DFT results

At the r²SCAN level, the Er5Si3–Si(100) interface shows an interface energy of 0.71 J/m².